According to rev-vdW-DF2, a freestanding sheet of MoSeTe (space group Pm, No. 6) (2 monolayers) has a DOS near EF (about ±0.2 eV) of 0.274 states/eV per atom. According to GGA-PBEsol, a thin (010)-oriented layer of PtGe2 (platinum digermanide) (about 12 Å thick, with titanium in place of the outermost germanium) has a DOS near EF (about ±0.2 eV) of 0.697 states/eV per atom. At the GGA-PBEsol level, a (010)-oriented surface of GeSiP2 (space group Cm, No. 8) (film 8.6 angstroms in thickness) shows a DOS near EF (about ±0.2 eV) of 0.247 states/eV per atom. At the GGA-PBE level, 4H-copper (space group P63/mmc, No. 194) shows a DOS near EF (about ±0.2 eV) of 0.314 states/eV per atom and a mean carrier speed at the Fermi energy of 9.797 10⁵ m/s. According to GGA-PBEsol, a (010)-oriented surface of CuSrBaO3 (space group Imm2, No. 44) (film 6.0 angstroms in thickness) has a DOS near EF (about ±0.2 eV) of 0.360 states/eV per atom. According to GGA-PBE, a thin (001)-oriented layer of PtZr (about 8 Å thick, with aluminum in place of the outermost platinum) has a DOS near EF (about ±0.2 eV) of 0.911 states/eV per atom. According to PBE+D3(BJ), a freestanding sheet of MoTaSe2S2 (space group Cm, No. 8) (1L) has a DOS near EF (about ±0.2 eV) of 0.532 states/eV per atom. According to GGA-PBEsol, a sheet of NbWMoS6 (space group Cm) (2 layers) has a DOS near EF (about ±0.2 eV) of 0.376 states/eV per atom. At the DFT-LDA level, a (010)-oriented surface of CuCoSi2 (space group Pmc21, No. 26) (film 17.3 angstroms in thickness) shows a DOS near EF (about ±0.2 eV) of 0.442 states/eV per atom. At the GGA-PBE level, a thin (0001)-oriented layer of SnMn3 (thickness: approx. 8 Å) shows a DOS near EF (about ±0.2 eV) of 1.058 states/eV per atom, a near-EF spin polarization of -3.92 % and a highest spin moment of any atom of 2.643 μ_B. At the PBE+D3(BJ) level, a (001)-oriented surface of Al5Ag (space group P2/m, No. 10) (film 6.9 angstroms in thickness) shows a DOS near EF (about ±0.2 eV) of 0.501 states/eV per atom. According to r²SCAN, a (001)-oriented surface of Pd4Se (space group P-421c, No. 114) (film 8.5 angstroms in thickness) has a DOS near EF (about ±0.2 eV) of 0.707 states/eV per atom. At the PBE+D3(BJ) level, a freestanding sheet of VPBr (space group P63mc, No. 186) (1L) shows a DOS near EF (about ±0.2 eV) of 0.838 states/eV per atom, a near-EF spin polarization of -29.78 % and a highest spin moment of any atom of 0.276 μ_B. At the r²SCAN level, TiHfGe2Si2 (space group C2, No. 5) shows a DOS near EF (about ±0.2 eV) of 0.327 states/eV per atom. According to GGA-PBE, the (010) surface of SiC (space group Cm) (4.2 Å film) has a DOS near EF (about ±0.2 eV) of 0.195 states/eV per atom. According to DFT-LDA, the (110) surface of NiH (space group Fm-3m) (3.9 Å film) has a DOS near EF (about ±0.2 eV) of 1.006 states/eV per atom. According to r²SCAN, a (100)-oriented surface of MoWTa (space group Fmm2, No. 42) (film 4.8 angstroms in thickness) has a DOS near EF (about ±0.2 eV) of 1.272 states/eV per atom. According to GGA-PBE, MnP-type nickel germanide has a DOS near EF (about ±0.2 eV) of 0.272 states/eV per atom. According to GGA-PBE, a (010)-oriented surface of SnIn (space group C2/m, No. 12) (film 8.5 angstroms in thickness) (remark: doubtful: the average over energy may be far from the value at the Fermi level itself, and can even change the other way) has a DOS near EF (about ±0.2 eV) of 0.493 states/eV per atom. At the r²SCAN level, a (100)-oriented surface of Ni2CeGe2 (space group I4/mmm, No. 139) (film 4.1 angstroms in thickness) shows a DOS near EF (about ±0.2 eV) of 1.784 states/eV per atom. According to GGA-PBE, a thin (111)-oriented layer of K (potassium metal) (about 12 Å thick, with sodium in place of the outermost potassium) (remark: doubtful) has a DOS near EF (about ±0.2 eV) of 0.776 states/eV per atom. According to GGA-PBE, a (010)-oriented surface of Ni2GeSi (space group Pmc21, No. 26) (film 16.9 angstroms in thickness) has a DOS near EF (about ±0.2 eV) of 0.425 states/eV per atom. At the DFT-LDA level, the (110) surface of Heusler MnRh2Sn (space group Fm-3m) (6.6 Å film) shows a DOS near EF (about ±0.2 eV) of 0.781 states/eV per atom, a near-EF spin polarization of 15.06 % and a highest spin moment of any atom of 3.774 μ_B. At the GGA-PBE level, VTa (space group Cmmm, No. 65) shows a DOS near EF (about ±0.2 eV) of 1.721 states/eV per atom and a mean carrier speed at the Fermi energy of 3.932 10⁵ m/s.